According to r²SCAN, Zn<sub>9</sub>Al<sub>4</sub>Sb<sub>4</sub>Se<sub>9</sub> (I-4, no. 82) has a G of 30 GPa and a Young's modulus of 76 GPa. At the r²SCAN level, Nb<sub>4</sub>CN<sub>3</sub>(11-20) surface (P-6m2, no. 187) shows an E<sub>surf</sub> of 2.83 J m-2. At the r2SCAN+rVV10 level, a neutral missing iodine atom (V<sub>I</sub>) in CaMgBiI (P-3m1, no. 164) (iodine-rich environment) shows a formation energy E<sub>f</sub> of 3.68 eV. According to HSE06, ordered In<sub>0.5</sub>Al<sub>0.5</sub>N (Pna2<sub>1</sub>, no. 33) has a calculated min. direct gap of 2.81 eV and a calculated SOC-corrected band gap of 2.81 eV. As measured, In0.5Al0.5N (alloy, wurtzite, P63mc) has an optical gap of 2.56 eV (film, sputtered on sapphire, degenerate n-type 10^20-10^21 cm-3, Burstein-Moss shifted). According to r2SCANh, Ag<sub>8</sub>Cu<sub>8</sub>AuAl<sub>15</sub>S<sub>32</sub> (P-4, no. 81) has a crystal density of 3.93 g/cm³. According to r2SCAN+U (on a learned potential's structures, which DFT didn't relax again where its forces were small, with any size correction from that potential's own relaxations), infinite-layer SrCuO<sub>2</sub> (ion: O, by: vacancy, directions: 3) has a migration barrier E<sub>m</sub> for 3D O diffusion by the vacancy mechanism of 1.03 eV. According to r²SCAN, Na3PtO4 (I4/m) has a largest atom-resolved magnetic moment of 0.84 Bohr magnetons, a μ<sub>0M</sub> of 0.00 T and a magnetic energy difference ΔE = E<sub>other</sub> − E<sub>FM</sub> (lowest-energy other order) of -13.7 meV per magnetic atom. At the r²SCAN level, FeCoB<sub>2</sub> (Pmc2<sub>1</sub>, no. 26) (remark: the magnetic order is undecided) shows a total magnetic moment per atom of 0.00 μB per atom. At the r2SCAN+rVV10 level, ordered IrAs<sub>0.5</sub>P<sub>1.5</sub> (P2<sub>1</sub>, no. 4) shows a G of 135 GPa and a Young's modulus of 332 GPa. According to PBEsol, AcHf<sub>2</sub>N<sub>3</sub> (P-3m1, no. 164) has a G of 146 GPa and a Young's modulus of 353 GPa. According to r2SCANh, AuGa<sub>15</sub>As<sub>15</sub>I (Cm, no. 8) has a ΔH<sub>f</sub> of -0.40 eV atom⁻¹. At the HSE06 level, NaLiCaZrF<sub>8</sub> (I-4, no. 82) shows an atomic volume of 12.5 A^3/atom.